{"formula": "Y5CuS4", "sg": "C2/m", "xc": "r²SCAN", "resistivity–mean free path product along the worst axis [×10⁻¹⁶ Ω m²]": 35.5}
{"formula": "Mn2Co2GaGe", "sg": "Pmc2_1", "xc": "r²SCAN", "resistivity–mean free path product along the worst axis [×10⁻¹⁶ Ω m²]": 18.5, "current spin polarization [%]": 56}
{"formula": "Mg2Au8Al", "sg": "Immm", "xc": "r²SCAN", "resistivity–mean free path product along the worst axis [×10⁻¹⁶ Ω m²]": 16.4}
{"formula": "ScZrNi", "sg": "Cm", "xc": "r²SCAN", "resistivity–mean free path product along the worst axis [×10⁻¹⁶ Ω m²]": 48.9, "current spin polarization [%]": 8}
{"formula": "CeNiP2", "sg": "I-4m2", "xc": "r²SCAN", "resistivity–mean free path product along the worst axis [×10⁻¹⁶ Ω m²]": 32.5}
{"formula": "Mg8PtSn2", "sg": "Immm", "xc": "r²SCAN", "resistivity–mean free path product along the worst axis [×10⁻¹⁶ Ω m²]": 28.8}
{"formula": "CoNi2Ir8", "sg": "C2/m", "xc": "r²SCAN", "resistivity–mean free path product along the worst axis [×10⁻¹⁶ Ω m²]": 17.3}
{"formula": "As4Te3", "sg": "R-3m", "xc": "r²SCAN+rVV10", "resistivity–mean free path product along the worst axis [×10⁻¹⁶ Ω m²]": 337}
{"formula": "HfMnAl2", "sg": "Cmcm", "xc": "r²SCAN", "resistivity–mean free path product along the worst axis [×10⁻¹⁶ Ω m²]": 33.0, "current spin polarization [%]": 29}
{"formula": "RhAu3Zn7", "sg": "Cmcm", "xc": "r²SCAN", "resistivity–mean free path product along the worst axis [×10⁻¹⁶ Ω m²]": 15.3}
{"formula": "LaIr2SnSb", "sg": "P4/nmm", "xc": "r²SCAN", "resistivity–mean free path product along the worst axis [×10⁻¹⁶ Ω m²]": 87.7}
{"formula": "Bi3As", "sg": "R3m", "xc": "r²SCAN+rVV10", "resistivity–mean free path product along the worst axis [×10⁻¹⁶ Ω m²]": 130}